Simulation summary

crystal, symmetry, theory, calculated least direct gap [eV]
MoZnMgO4, "Imma, #74", HSE06, 1.87